DFT results

1. diamond cubic silicon in Fd-3m, cubic, interstitial vanadium atom, charge +2, spin 3/2, about Td symmetry, nucleus: Si with 4 Si at 2.35 to 2.36 Å, 5.96 Å from the atom with the most spin, mean of 12 alike: HSE06 hybrid DFT spin-up minus spin-down electron count in the atom's Voronoi cell 0.002 electrons, integrated p spin density inside the atomic PAW sphere 0.001 electrons